Computed values

α-quartz SiO2 (P3221), Ga on Si's site next to Hf on Si's site | r²SCAN (remark: Ga_Si–Hf_Si(0) has rearranged away from the named sites) | E_b (Ga(Si)× + Hf(Si)× ⇌ (Ga(Si)-Hf(Si))×, > 0 is attractive): 0.07 eV
ZrHfO4 (#7), Sr(Hf)–Al(Zr) center, ordered alloy structure | r²SCAN (remark: the host may rearrange around Al_Zr–Sr_Hf(0)) | E_b (Al(Zr)× + Sr(Hf)× ⇌ (Al(Zr)-Sr(Hf))×, > 0 is attractive): 1.45 eV
4H-SiC (P63mc), Cl on C's site next to interstitial C | HSE (remark: Cl_C–C_i(0) has rearranged away from the named sites) | E_b (Cl(C)× + C(i)× ⇌ (Cl(C)-C(i))×, > 0 is attractive): 3.95 eV
zircon-type HfSiO4, H(i)–V(O) center | r²SCAN (remark: the atom fills the vacancy) | E_b (V(O)× + H(i)• ⇌ (V(O)-H(i))•, > 0 is attractive): 2.18 eV
CaF2 (Fm-3m), Y on Ca's site next to interstitial H | HSE (remark: the host may rearrange around Y_Ca–H_i(-2); the host may rearrange around Y_Ca(-1)) | E_b (Fermi energy at the conduction band edge, > 0 is attractive): -0.05 eV
monoclinic HfO2 (P21/c), W on Hf's site next to Zr on Hf's site | HSE (remark: some electrons of W_Hf–Zr_Hf(-3) may be the host's own; some electrons of W_Hf(-3) may be the host's own) | E_b (W(Hf)′′′ + Zr(Hf)× ⇌ (W(Hf)-Zr(Hf))′′′, > 0 is attractive): 0.17 eV
InGaZnO4 (P2/m), W on In's site next to a vacancy of Ga, an ordered alloy | r²SCAN (remark: W_In–v_Ga can rearrange into a lower defect; v_Ga can rearrange into a lower defect) | E_b (W(In)•• + V(Ga)′′′ ⇌ (W(In)-V(Ga))′, > 0 is attractive): 2.22 eV
bixbyite Y2O3, O(i)–Ge(Y) center | HSE (remark: Ge_Y–O_i(-1) is lower with its parts further apart) | E_b (Ge(Y)• + O(i)′′ ⇌ (Ge(Y)-O(i))′, > 0 is attractive): 0.44 eV
alpha-Al2O3, V(Al)–Ga(Al) center | HSE (remark: Ga_Al–v_Al can rearrange into a lower defect; v_Al can rearrange into a lower defect) | E_b (Ga(Al)× + V(Al)× ⇌ (Ga(Al)-V(Al))×, > 0 is attractive): 0.04 eV
GaAs, V(As)–Cu(Ga) center | HSE (remark: v_As can rearrange into a lower defect) | E_b (Cu(Ga)× + V(As)• ⇌ (Cu(Ga)-V(As))•, > 0 is attractive): 1.64 eV | E_b (Cu(Ga)′′ + V(As)• ⇌ (Cu(Ga)-V(As))′, > 0 is attractive): 1.27 eV
wurtzite GaN (P63mc), In on Ga's site next to interstitial N | r²SCAN (remark: In_Ga–N_i(-1) is lower with its parts further apart) | E_b (In(Ga)× + N(i)′ ⇌ (In(Ga)-N(i))′, > 0 is attractive): -0.24 eV
2H-WSe2 (P63/mmc), N on Se's site next to a vacancy of Se | HSE | E_b (Fermi energy at the valence band edge, > 0 is attractive): 1.23 eV | E_b (Fermi energy at mid-gap, > 0 is attractive): 0.35 eV | E_b (neutral defects, > 0 is attractive): 0.72 eV
monoclinic ZrO2 (P21/c), Mg on Zr's site next to Nb on Zr's site | HSE (remark: the host may rearrange around Mg_Zr–Nb_Zr(+2); the host may rearrange around Mg_Zr(+2)) | E_b (Fermi level at the host's own trapped hole's level, > 0 is attractive): -0.05 eV
β-Ga2O3, Be(Ga)–Be(Ga) center | HSE (remark: the host may rearrange around Be_Ga–Be_Ga(+1)) | E_b (Be(Ga)× + Be(Ga)• ⇌ (Be(Ga)-Be(Ga))•, > 0 is attractive): 0.41 eV
C (Fd-3m), S on C's site next to interstitial C | HSE | E_b (Fermi energy at the valence band edge, > 0 is attractive): -0.07 eV
alpha-quartz GeO2, Hf(Ge)–F(O) center | HSE (remark: F_O–Hf_Ge(-1) has rearranged away from the named sites) | E_b (F(O)′ + Hf(Ge)× ⇌ (F(O)-Hf(Ge))′, > 0 is attractive): 0.46 eV
h-BN (P63/mmc), vacancy of B next to a vacancy of N | PBE0 (remark: the host may rearrange around v_B–v_N(-2); v_B can rearrange into a lower defect) | E_b (V(B)′′ + V(N)× ⇌ (V(B)-V(N))′′, > 0 is attractive): 5.77 eV
zinc-blende SiGe, V(Si)–V(Si) center, ordered alloy structure | r²SCAN (remark: v_Si–v_Si(-2) can rearrange into a lower defect; v_Si–v_Si can rearrange into a lower defect) | E_b (V(Si)′ + V(Si)′ ⇌ (V(Si)-V(Si))′′, > 0 is attractive): 0.34 eV
InP, Si(In)–C(P) center | HSE | E_b (Fermi energy at the valence band edge, > 0 is attractive): 0.54 eV | E_b (Fermi energy at mid-gap, > 0 is attractive): 0.54 eV | E_b (Fermi energy at the conduction band edge, > 0 is attractive): 0.54 eV | E_b (neutral defects, > 0 is attractive): 1.89 eV
ZnO, Li(i)–S(O) center | PBE0 | E_b (S(O)× + Li(i)• ⇌ (S(O)-Li(i))•, > 0 is attractive): 0.14 eV
AlN, Sc(Al)–Ga(Al) center | r²SCAN | E_b (Ga(Al)× + Sc(Al)× ⇌ (Ga(Al)-Sc(Al))×, > 0 is attractive): -0.01 eV
hexagonal La2O3 (P-3m1), Ge on La's site next to interstitial H | HSE (remark: the host may rearrange around Ge_La–H_i(0)) | E_b (neutral defects, > 0 is attractive): 3.27 eV
c-In2O3, V(O)–F(O) center | HSE | E_b (F(O)• + V(O)•• ⇌ (F(O)-V(O))•••, > 0 is attractive): -0.66 eV | E_b (F(O)• + V(O)• ⇌ (F(O)-V(O))••, > 0 is attractive): -0.30 eV | E_b (F(O)• + V(O)• + e⁻ ⇌ (F(O)-V(O))•, > 0 is attractive): 0.04 eV
Ge, Si(Ge)–N(Ge) center | HSE | E_b (Fermi energy at the valence band edge, > 0 is attractive): 0.11 eV | E_b (Fermi energy at mid-gap, > 0 is attractive): 0.40 eV | E_b (Fermi energy at the conduction band edge, > 0 is attractive): 0.40 eV | E_b (neutral defects, > 0 is attractive): 0.33 eV
Si, Cu(i)–Zn(Si) center | r²SCAN | E_b (Zn(Si)× + Cu(i)• ⇌ (Zn(Si)-Cu(i))•, > 0 is attractive): 0.79 eV | E_b (Zn(Si)′ + Cu(i)• ⇌ (Zn(Si)-Cu(i))×, > 0 is attractive): 1.01 eV | E_b (Zn(Si)′′ + Cu(i)• ⇌ (Zn(Si)-Cu(i))′, > 0 is attractive): 1.24 eV